First-principles data

Formula & Case & Theory & Remark & Integrated absorption intensity A gained per cell, as for one IR line of equal height [km/mol] \\
\hline
OH-terminated α-cristobalite SiO$_{2}$(101) with 4.9 single Si-OH groups per nm² & gain peak (mostly the free N-H stretch of hydrogen-bonded NH2 bonded to Mo) in the infrared difference spectrum (after less before, reacting groups only, field normal to the surface, 20 cm-1 line width) of the step O-MoOCl3* + NH3 → O-MoOCl2(NH2)* + HCl (earlier: MoOCl4 binds at O-H and loses Cl as HCl), supercell cross-section 1.6 nm² & r²SCAN+rVV10 & not checked against measurements; the product may have lower forms & 24 \\
p(2×2) buckled-dimer reconstruction of clean Si(100) & gain peak (mostly the antisymmetric N-C stretch of CH3 bonded to N; the lower in wavenumber of 2 such) in the infrared difference spectrum (after less before, reacting groups only, field normal to the surface, 20 cm-1 line width) of the step HfCp(NMe2)3 → Hf(C5H5)(NMe2)2* + NMe2*, supercell cross-section 1.2 nm² & r²SCAN+rVV10 & not checked against measurements; the product may have lower forms & 11 \\